First-principles data

The (11-20) surface of AgAl6 (space group R-3m) (5.7 Å film) was studied in HSE06, where its work function equals 4.20 eV. A (110) film of PdAl (about 10 Å thick, with In for the outermost Al) was studied in HSE06, where its work function equals 4.41 eV. Within HSE06, the (001) Ti$_2$Nb$_2$C$_3$ surface (space group No. 12) (5.3-Å-thick slab) is found to have a work function of 3.49 eV. Within r2SCAN, the (100) surface of Pt7AlGe2 (space group I4/mmm) (6.0 Å film) is found to have a work function of 5.03 eV. the (10$\bar{1}$0) Y$_4$PdAg$_2$Ga surface (space group No. 166) (7.2-Å-thick slab) was studied in HISS, where its work function equals 3.15 eV. Within r2SCAN+rVV10, the (101) surface of Zr4NiGa (space group P4/mcc) (8.2 Å film) is found to have a work function of 3.67 eV. Within BEEF-vdW, the (101) Ni$_2$AuIn$_2$ surface (space group No. 127) (12.0-Å-thick slab) is found to have a work function of 4.54 eV. the (100) Y$_2$RhSi$_2$ surface (space group No. 127) (6.5-Å-thick slab) was studied in PBEsol, where its work function equals 3.51 eV. The (11-20) surface of SrMgPd4Sn2 (space group R-3m) (9.0 Å film) was studied in r2SCAN+D3(BJ)-ATM, where its work function equals 3.95 eV. A (100)-cut slab of Mg$_2$ScSn$_3$ (film thickness ca. 9 Å, Miller indices {110} in the underlying tetragonal lattice, Zn substitution at the outermost Mg positions) was studied in HISS, where its work function equals 4.17 eV. Within r2SCAN, the (11-20) surface of Y2SnN (space group R-3m) (5.2 Å film) is found to have a work function of 2.83 eV. the (010) Ca$_6$Pd$_5$Ag surface (space group No. 65) (14.9-Å-thick slab) was studied in HSE06, where its work function equals 2.85 eV. Within r2SCAN, the (110) surface of HfZr5In4 (space group P4/mmm) (4.4 Å film) is found to have a work function of 3.93 eV. Within r2SCAN, a (100)-cut slab of Mn$_3$Ga$_2$Al$_2$ (thickness: approx. 8 Å, indexing: ordered cell, substitution: In for outermost Al) (remark: doubtful) is found to have a work function of 4.52 eV. the (100) Ti$_3$Ga surface (space group No. 59) (6.9-Å-thick slab) was studied in r2SCAN+rVV10, where its work function equals 4.41 eV. A (110)-cut slab of Ti$_3$RhPt$_2$ (approximately 8 Å in thickness, {110}-oriented with respect to the parent tetragonal axes) was studied in HISS, where its work function equals 4.31 eV. Within PBEsol, the (11$\bar{2}$0) IrCo$_2$AgAl$_4$ surface (space group No. 166) (6.3-Å-thick slab) is found to have a work function of 4.90 eV. Within vdW-DF3-opt2, the (001) surface of V3SiC (space group Pnma) (5.6 Å film) is found to have a work function of 4.42 eV. Within PBEsol, the (010) surface of Ni3AgSn2Bi (space group Cm) (6.3 Å film) is found to have a work function of 4.44 eV. Within HSE06, a (11$\bar{2}$0)-cut slab of Hf$_4$InC$_2$Sb (thickness: approx. 8 Å, indexing: ordered cell, substitution: P for outermost Sb) is found to have a work function of 3.66 eV. the (101) TaCu surface (space group No. 129) (10.4-Å-thick slab) was studied in r2SCAN+SOC, where its work function equals 4.56 eV. the (100) Zr$_3$SnN surface (space group No. 63) (5.1-Å-thick slab) was studied in r2SCAN+rVV10, where its work function equals 3.54 eV. The (100) surface of MgHf2Ni2 (space group P4/mbm) (10.8 Å film) was studied in rMS-RPBEl, where its work function equals 3.67 eV. Within HISS, the (010) alpha-HfSb$_2$ surface (3.7-Å-thick slab) is found to have a work function of 4.06 eV. Within r2SCAN, an In-for-vanadium substitution in a sheet of HfVS$_2$Se$_2$ (1 of 6 replaced) is found to have a work function of 6.04 eV. Within r2SCAN, the (010) Cu$_6$Zn$_5$Al surface (space group No. 65) (18.9-Å-thick slab) is found to have a work function of 4.85 eV. Within r2SCAN, the (010) surface of Pt2B (space group Fddd) (6.4 Å film) is found to have a work function of 5.39 eV. Within optB88-vdW, the (010) CaY$_3$Bi$_4$ surface (space group No. 13) (8.8-Å-thick slab) is found to have a work function of 4.33 eV. Within PBEsol, the (10-11) surface of BaMg2Ag2Ga2 (space group R-3m) (3.9 Å film) is found to have a work function of 3.59 eV. The (010) surface of YWO4 (space group C2/c) (5.5 Å film) was studied in PBEsol (remark: doubtful: the cell's symmetry or starting geometry may have kept it from a lower structure), where its work function equals 3.38 eV. Within HSE06, a (110)-cut slab of Zr$_5$NO$_2$ (with a thickness of about 10 Å, orientation given in the ordered crystal's own axes) is found to have a work function of 3.12 eV. Within HISS+SOC, a (010)-cut slab of Zr$_3$Pt$_3$ZnAl$_2$ (~12 Å thick ({10-10} of the parent hexagonal lattice)) is found to have a work function of 4.05 eV.